DFT results

Calculations on KNaVSe3 (C2/c) with r²SCAN+rVV10 yield a saturation magnetisation μ_0M_s of 0.072 T.

With r²SCAN+U+rVV10, we obtain for NaV2Cl8 (C2/m) a saturation magnetisation μ_0M_s of 0.11 T and an electron spin polarisation at ε_F of 100 %.